First-principles data

Crystal	Space group	System	Theory	Remark	Result
MgPbZn2Se4	I-42m, No. 121	-	PBEsol	-	single-crystal elastic constant C44 -4.13 GPa
Zr2PdCu	P4/mmm	-	r2SCAN	-	mean density of states in a window of roughly ±0.2 eV centred on EF 1.036 states/eV per atom; average electron speed at the Fermi level 3.279 10⁵ m/s
Nb2WMoSe8	Pmm2	+2.25% uniaxial strain along [100]	rev-vdW-DF2	-	mean atomic volume 22 Å³/atom
Tl2SiSTe2	I4mm, No. 107	-	OFR2	doubtful	mean density of states in a window of roughly ±0.2 eV centred on EF 0.269 states/eV per atom